InAl3AsSb3 in R3m (on the lattice of GaAl3AsSb3) was studied in r2SCAN, where its lowest optical phonon frequency at Γ (imaginary shown as negative) equals 30.95 cm⁻¹.
CsPbCO3F in #187 was studied in PBEsol, where its lowest optical phonon frequency at Γ (imaginary shown as negative) equals -46.14 cm⁻¹, its relative permittivity ε_r (electronic contribution, averaged over directions) equals 3.436, its directionally averaged long-wavelength refractive index equals 1.854 and its extraordinary minus ordinary refractive index equals -0.150.